Within a calculation of effective masses (r2SCAN on HSE06's structure, without spin-orbit coupling), CaCrO4 (I41/amd) is found to have an energy separation to the next band at the valence band maximum of 0.20 eV.
Within a calculation of effective masses (r2SCAN on HSE06's structure, without spin-orbit coupling), Cd8Te7S (F-43m, #216) is found to have an energy separation to the next band at the valence band maximum of 0.00 eV.
Within a calculation of effective masses (r2SCAN on HSE06's structure, without spin-orbit coupling), InAlSeS2 (Cmc2_1, #36) is found to have an energy separation to the next band at the valence band maximum of 0.30 eV.